zincblende GaP (F-43m, No. 216), Cd(Ga)–V(P) complex, charge +1, spin 1/2, about Cs symmetry, nucleus: P with 4 Ga at 2.36 to 2.37 Å, 5.8 Å from the atom with the most spin, mean of 2 alike | r2SCAN on HSE06 geometries (remark: this charge is never the stable one; the isotropic part lacks core polarization) | isotropic ³¹P hyperfine coupling constant 15.5 MHz | anisotropic part of the ³¹P hyperfine tensor, (A∥ − a_iso)/2 1.87 MHz